- a C vacancy with added H near the interface of SiO2 on the polar faces of 4H-SiC, 3.8 Å into the 4H-SiC from interface 1, the Si face, (0001), of 4H-SiC against SiO2: r²SCAN (remark: one site in one model; the passivant doesn't stay bonded at the defect; the same calculation in HSE06 missed its lab check) transition level above valence band of 4H-SiC (0/-1) 1.90 eV